Simulation summary

DFT (r2SCAN) gives FePd (space group #51) a mean interband ε″ (800–2500 nm) of 24.

DFT (r2SCAN) predicts that MgTa4Pt5 (space group #123) (remark: metallic, and in good metals electrons carry most of the heat) has a B/G of 1.96, a longitudinal sound velocity of 4.61 km s⁻¹, a shear-wave speed c_s of 2.54 km s⁻¹, an average acoustic velocity of 2.83 km s⁻¹, a Debye temperature (Θ_D) of 335 K and a κ_ph,min of 0.85 W/(m K).

hybrid DFT (HSE06) gives Ba9As4S15 (space group R3m) a calculated band gap E_g of 2.75 eV.

DFT (r2SCAN) gives PbLuCuSeS2 (space group #63) a distance between the nearest copper and sulfur atoms of 2.29 Å, a distance between the nearest copper and selenium atoms of 2.49 Å, a distance between the nearest lutetium and sulfur atoms of 2.70 Å and a distance between the nearest lead and sulfur atoms of 3.05 Å.

r²SCAN+rVV10 gives K3NaAg2As2 (space group #6) a conduction-band effective mass of 0.34 m0.

DFT (r2SCAN) gives LaCoGa (space group #62) a zz component of the La electric-field-gradient tensor in its principal axis system of -8.94 ×10²¹ V/m², a quadrupole asymmetry parameter for lanthanum of 0.86, a La NQCC (absolute value) of 44.5 MHz, a La NQR frequency ν_NQR (highest line) of 8.78 MHz, a zz component of the Co electric-field-gradient tensor in its principal axis system of 2.39 ×10²¹ V/m² and a quadrupole asymmetry parameter for cobalt of 0.13.

DFT (r2SCAN) gives Cu2Zn7 (space group P-31m) a ρλ product along the least favorable axis of 9.38 ×10⁻¹⁶ Ω m².

DFT (r2SCAN) gives Sc2VB6 (space group P6/mmm) a reflectance at a wavelength of 450 nm of 44 %, a reflectance at a wavelength of 550 nm of 48 %, a reflectance at a wavelength of 633 nm of 49 % and a reflectance at a wavelength of 650 nm of 49 %.

DFT (r2SCAN) predicts that LaGaSi (space group #194) has a hyperbolic spectral bandwidth Δ(ħω) of 0.00 eV and a mean interband ε″ (800–2500 nm) of 37.

r²SCAN shifted to the HSE06 gap predicts that KOCN (space group #160) has an optical absorption edge at 1 μm⁻¹ (direct transitions only) of 6.27 eV, a calculated optical absorption onset relative to E_g of 0.46 eV, an optical absorption edge at 10 μm⁻¹ (direct transitions only) of 8.45 eV, a 589 nm absorption coefficient due to k-conserving transitions of 0.00 per μm and a η_max of an ideal 0.5 μm thick solar cell (direct transitions only) of 0.0 %.

r²SCAN+U predicts that Li4Cr3V3O12 (space group #2) has a formation energy of -2.40 eV per atom.

r²SCAN+rVV10 gives YInI4 (space group #12) an effective mass of holes at 7° to the c-axis of 0.29 m0, a hole eff. mass (b direction) of 1.2 m0 and a hole effective mass m_h* at 7° from the (100) normal of 1.9 m0.

r²SCAN+rVV10 gives YI3 (space group #148) a zz component of the Y electric-field-gradient tensor in its principal axis system of -0.24 ×10²¹ V/m², a quadrupole asymmetry parameter for yttrium of 0.00, a zz component of the I electric-field-gradient tensor in its principal axis system of -16.4 ×10²¹ V/m², a quadrupole asymmetry parameter for iodine of 0.06, an I NQCC (absolute value) of 274 MHz and an I NQR frequency ν_NQR (highest line) of 82.0 MHz.

DFT (r2SCAN) gives SrRh2IrGa4 (space group #166) an incompressibility of 100 GPa.

DFT (r2SCAN) gives Ca3Pd2Sn4 (space group #12) a ρλ product along the least favorable axis of 41.1 ×10⁻¹⁶ Ω m².

DFT (r2SCAN) predicts that Ir4AgB3 (space group #47) has a distance between the nearest iridium and boron atoms of 2.11 Å and a nearest-neighbour Ag–Ag distance of 2.81 Å.